Calculated properties

RPBE//r2SCAN+rVV10 predicts that wurtzite ZnO(0001) hydroxylated with 5.6 bridging OH per nm², after adsorption of 7.4 HF per nm² (1.08 nm² supercell) (remark: a rebuilt layer, which a real surface needn't reach; the polar slab has an unscreened field) has a shift of the vacuum level from the unmodified surface (against the potential deep in the slab) of 1.73 eV.

r2SCAN+rVV10 gives a polar o-phase (Pca21) HfO₂ (011) film with 8 layers of metal ions and vacuum on both sides (polar direction [001], 1×2 periodicity, OH⁻/H⁺ adsorbed on the positive/negative surface, 1 of each ion per 74 Å² cell) (remark: not checked against measurements) a mean bond length of O bound to 2 cations (at the polarization's positive face) of 1.99 Å, a mean Bader charge of O bound to 2 cations (at the polarization's positive face) of -1.27 e, a mean bond length of O bound to 3 cations (at the polarization's positive face) of 2.11 Å, a mean Bader charge of O bound to 3 cations (at the polarization's positive face) of -1.30 e, a mean bond length of O bound to 4 cations (at the polarization's positive face) of 2.18 Å and a mean Bader charge of O bound to 4 cations (at the polarization's positive face) of -1.35 e.

DFT (PBEsol) predicts that polar orthorhombic (Pca21) ZrO2 with Y on 6.25% of the cation sites and compensating vacancies on 1.56% of the O sites ((111) film at +2% biaxial strain, one quasi-random Zr30Y2O63 cell) (remark: not checked against measurements) has a lattice constant a of 5.303 Å, a lattice constant b of 5.108 Å and a lattice constant c of 5.131 Å.

ωB97X-D3(BJ) gives the gas-phase reaction MoO2Br2 + Si(OSiH3)3 → MoO2Br + SiBr(OSiH3)3 (second reactant: a molecular model of an E′ centre, which is a threefold Si with an unpaired electron; surface modeled: silica) (remark: the pair has a much lower bound form, so the molecule may stay on the site instead) a reaction entropy at 298 K and 1 bar of -1.5 J/(mol K) and a zero-point contribution to the reaction enthalpy of 1.9 kJ/mol.